At the LAK level, ZrW2AlC2 (space group P63/mmc) (remark: doubtful: the average over energy may be far from the value at the Fermi level itself, and can even change the other way) shows a density of states within about 0.4 eV of the Fermi level of 0.446 states/eV per atom. According to r2SCAN, monoclinic Sc$_5$HfN$_5$ (space group C2/m) has a density of states within about 0.4 eV of the Fermi level of 0.279 states/eV per atom. According to PBEsol, tetragonal Pt$_3$Al (space group I4/mcm) has a density of states within about 0.4 eV of the Fermi level of 0.514 states/eV per atom. According to HISS, NbCo2 (space group P63/mmc) (-1% uniaxial strain along [0001]) has a density of states within about 0.4 eV of the Fermi level of 0.375 states/eV per atom, a spin polarisation near the Fermi level of 10.06 % and a largest spin moment on one atom of 2.103 μB. At the rev-vdW-DF2 level, NbMoSe4 (space group P-3m1) (+1.5% uniaxial strain along [11-20]) shows a density of states within about 0.4 eV of the Fermi level of 0.413 states/eV per atom, an energy relative to the unstrained cell of 1.947 meV/atom and a uniaxial stress, positive in tension of 2.017 GPa. At the r²SCAN+rVV10 level, orthorhombic Fe$_3$In$_2$Si$_4$ (space group Cmcm) shows a density of states within about 0.4 eV of the Fermi level of 0.376 states/eV per atom. According to r²SCAN-L, hexagonal Zr$_6$GeSb$_2$ (space group P$\bar{6}$2m) (42% unlike-species pairs, P$\bar{6}$2m ordering) has a density of states within about 0.4 eV of the Fermi level of 0.605 states/eV per atom. At the vdW-DF2 level, trigonal ordered PtS$_{0.2}$Se$_{1.6}$Te$_{0.2}$ (space group P3m1) (biaxial ε$_∥$ = +2.25%, (0001) plane) shows a density of states within about 0.4 eV of the Fermi level of 0.290 states/eV per atom. According to optB86b-vdW, monoclinic HfSc$_5$Ru$_8$In$_2$ (space group P2/m) has a density of states within about 0.4 eV of the Fermi level of 0.839 states/eV per atom. At the TM level, orthorhombic indium monoantimonide (space group Cmcm) ([010]–[100] shear strain: +4.5%) (remark: doubtful: it relaxed to a cell whose proportions differ from the given one's by over 8%) shows a density of states within about 0.4 eV of the Fermi level of 0.379 states/eV per atom, an energy relative to the unstrained cell of 5.617 meV/atom and a shear stress of 1.421 GPa. At the WC level, tetragonal Pd$_3$NiAu$_2$ (space group P4/mmm) (treated as non-magnetic) shows a density of states within about 0.4 eV of the Fermi level of 1.274 states/eV per atom. According to r2SCAN, monoclinic MnV$_5$B$_8$ (space group C2) (biaxial ε$_∥$ = -1.5%, (100) plane) has a density of states within about 0.4 eV of the Fermi level of 0.353 states/eV per atom and a spin polarisation near the Fermi level of 3.69 %.